We ran MACE-MPA-0 (machine-learned potential) on SrIn2As2 [P63/mmc, No. 194] (-1.2% [11-20] uniaxial strain) and found that its E_strain is 0.863 meV per atom and its uniaxial normal stress (compression negative) is -0.788 GPa.

We ran GGA-PBEsol on ordered Cd0.375Zn0.625S [P3m1, No. 156] (+1% [1-100] uniaxial strain) and found that its E_strain is 0.380 meV per atom and its uniaxial normal stress (compression negative) is 0.698 GPa.

We ran GGA-PBE on ScGaAl4N6 [Cm] and found that its ΔH_f is -1.2 eV atom⁻¹.

We ran PBE0 on InGa2As3 [Cm, No. 8] (remark: doubtful: it includes the strain energy of another functional's geometry) and found that its energy relative to the Pm ordering with 50% unlike pairs is 7.347 meV per atom.

When InGa2N3 [P3m1, No. 156] is calculated with PET-MAD-S 1.6+D3(BJ) (machine-learned potential), the ΔH_f is -0.5 eV atom⁻¹.

We ran MACE-MPA-0 (machine-learned potential) on ordered Sn0.5Ge1.5SiN4 [Pm, No. 6] (uniaxially strained by -1.5% along [100], zero transverse strain) and found that its E_strain is 1.983 meV per atom and its uniaxial normal stress (compression negative) is -3.396 GPa.

We ran PBEsol+D3 on In6P5As [P3m1, No. 156] and found that its calculated minimum direct energy gap is 0.444 eV.

When Zr3MoN4 [Cmmm] (+1.5% uniaxial strain along [010]) is calculated with DFT-LDA, the DOS within ~0.2 eV of E_F is 0.310 states/eV per atom.

Measurements on ZnS (phase not stated) find an electron mass of 0.27 m_e (300 K, zincblende and wurtzite not distinguished). We ran GGA-PBE on 10H-zinc(II) sulfide and found that its conduction-band effective mass is 0.17 mₑ.

We ran GGA-PBE on TiNiCuLi [P4mm, No. 99] and found that its ΔH_f is -0.1 eV atom⁻¹.

When ordered InSe0.5S0.5 [R3m, No. 160] is calculated with PET-OMat-S+D3(BJ) (machine-learned potential) (remark: without LO-TO splitting), the maximum zone-center phonon frequency (no LO-TO splitting) is 259 1/cm.

When magnesium molybdate [Cmcm, No. 63] is calculated with GGA-PBEsol, the hole eff. mass (directional harmonic avg.) is 1.354 mₑ, the G_VRH is 40.93 GPa, the VRH-averaged elastic modulus E is 100.6 GPa, the Poisson's ratio (Hill) is 0.229 and the aggregate compressional wave velocity V_P is 5.466 km s⁻¹.

When WTiO4 [Cmmm, No. 65] (+0.75% [001] uniaxial strain) is calculated with DFT-LDA, the distance from tungsten to the furthest atom in its first coordination sphere is 2.002 Å and the mean transverse normal strain is -0.229 %.

We ran GGA-PBE on Pt4GeSi3 [R3m] and found that its crystallographic density D_x is 12.52 g cm⁻³, its ⟨d_NN⟩ is 2.511 Å, its lattice parameter a is 7.038 Å, its cell parameter along the c axis is 8.692 Å and its average of the 13 shortest interatomic distances from the Pt site is 2.975 Å.

When HfTaSi2 [R-3m, No. 166] is calculated with PET-OMat-S (machine-learned potential), the elastic stiffness c44 is 106.9 GPa, the Poisson's ratio (Hill) is 0.363, the aggregate compressional wave velocity V_P is 4.577 km s⁻¹, the polycrystalline shear wave velocity is 2.124 km s⁻¹ and the Debye temperature (elastic) is 271.6 K.

We ran GGA-PBE on SrFeCO2 [P4/mmm, No. 123] (AFM stacking of FM (110) layers) and found that its DOS within ~0.4 eV of E_F is 0.520 states/eV per atom, its largest local spin magnetic moment μ_spin is 1.575 μ_B and its energy relative to the ferromagnetically initialized state is 147.4 meV per Fe atom.

When ZnSiSb2 [P3m1] is calculated with GGA-PBE, the mean atomic volume is 29 Å³/atom.

We ran SevenNet-0 (machine-learned potential) on Pb2SnTaO6 [P4/mmm, No. 123] and found that its ΔH_f is -1.8 eV atom⁻¹.

When ordered InAl0.5Ga0.5O3 [R3, No. 146] (pressurized to 3 GPa) is calculated with GGA-PBEsol, the hole eff. mass (directional harmonic avg.) is 1.654 mₑ.

When Mo2SSe3 [P3m1] is calculated with GFN1-xTB (tight binding) (remark: doubtful: it relaxed to a cell whose proportions differ from the given one's by over 8%), the hole eff. mass (directional harmonic avg.) is 1.249 mₑ.

When NdNi2Sn2 [P4/nmm, No. 129] is calculated with GGA-PBE, the lattice parameter a is 4.439 Å and the cell parameter along the c axis is 10.19 Å.

We ran GGA-PBE on Ca3BN3 [P4/mmm, No. 123] and found that its calculated band-gap energy is 0.6 eV.

We ran GGA-PBEsol on manganese gallium selenide [I-42m, No. 121] (remark: not the ground state) and found that its net magnetic moment μ is 0.7 μB per atom.

We ran GGA-PBE on Lu3TaO7 [Cmmm, No. 65] and found that its crystallographic density D_x is 9.502 g cm⁻³, its ⟨d_NN⟩ is 2.078 Å, its lattice parameter a is 7.268 Å, its lattice parameter b is 10.40 Å, its cell parameter along the c axis is 3.782 Å and its average distance from the Lu site to the atoms in its nearest-neighbour shell is 2.331 Å.